Simulation summary

[PBE] LaAu2Sn [Fm-3m], (1 1 0)-oriented surface, 10.3 Å film: surface energy per unit area = 0.71 J/m^2
[vdW-DF-cx] α-SnO [P4/nmm], F substituting for O, 1 in 16: D(E) averaged from about 0.4 eV below to about 0.4 eV above E_F = 0.079 states/eV per atom
[PBEsol] CdZnSeTe [R3m]: cell volume per atom = 27.9 Å^3/atom
[PW91+SOC] rock-salt LaAs, (1 1 0)-oriented surface, 10.9 Å film: D(E) averaged from about 0.2 eV below to about 0.2 eV above E_F = 0.357 states/eV per atom
[PET-OMat-S (machine-learned potential)] Ge2STe [Cm], Al substituting for Ge (site 1 of 2), 1 in 18: substitution energy = -0.58 eV
[PBEsol+D3(BJ)] BiSb3Te6 [Cm], two-dimensional (2D) nanosheet, 3 layers: ionization energy = 4.72 eV
[PBE] YSc2Al2GaN6 [C2]: volumetric mass density = 4.911 g cm⁻³, average distance from each atom to its closest neighbor = 2.102 Å, lattice parameter along the a axis = 5.457 Å, b-axis lattice constant = 9.364 Å, c lattice constant = 5.466 Å, β (conventional cell) = 110.6 degrees
[r²SCAN] TiNbRu4Al2 [P4/mmm]: lattice parameter along the a axis = 4.316 Å, c lattice constant = 6.108 Å
[r²SCAN] ordered In0.75Ga0.25P [Cm], (0 1 0)-oriented surface, 8.1 Å film: E_vac − E_CBM = 3.67 eV
[PBEsol] Ti3Zn3N [Fd-3m], O substituting for N, 1 in 4: lattice parameter along the a axis = 11.34 Å, average of the 6 shortest interatomic distances from the doping site = 2.127 Å, relative change in mean atomic volume = 0.081 %
[r²SCAN] ordered Cd0.75Zn0.25Se0.25Te0.75 [R3m], antimony atom occupying a tellurium lattice site (next to 1 Cd and 3 Zn), 1 in 12 (remark: doubtful: the moment doesn't fit the electron count, so bands are partly filled on this k-mesh): calculated width of the largest electronic gap close to E_F = 0.779 eV, calculated energy gap between occupied and unoccupied states = 0.000 eV
[PBE+D3(BJ)] ReVS3Te [Pmn2_1], two-dimensional (2D) nanosheet, 1 layer: electron effective mass = 0.57 mₑ
[optB88-vdW] NbSe2 [P63/mmc], sheet, 1 layer: formation energy = -0.79 eV atom⁻¹
[r²SCAN] LaCo2Ge [R-3m]: formation energy = -0.25 eV atom⁻¹
[MACE-MPA-0 (machine-learned potential)] ordered TiS1.5Te0.5 [P3m1] (remark: doubtful: it includes the strain energy of another functional's geometry): formation energy = -1.00 eV atom⁻¹
[PBE0@PBE] GeSi5 [Imm2], (010) surface, 11.6 Å film, hydrogen-capped: ionization energy = 5.25 eV